Calculations on orthorhombic Al2In2N2PAs [Pmm2, orthorhombic] with GGA-PBEsol yield a density of states within about 0.2 eV of the Fermi level of 0.241 states/eV per atom.
With SOGGA, we obtain for cubic Ir2ZnGe [Fm-3m, cubic] (fixed Ni2ZnGe cell) a density of states within about 0.2 eV of the Fermi level of 0.351 states/eV per atom, a mean Fermi velocity of 4.162 10⁵ m/s, a Drude plasma energy (mean over directions) of 5.500 eV and a resistivity times mean free path, ρλ (mean over directions) of 14.89 10⁻¹⁶ Ω m².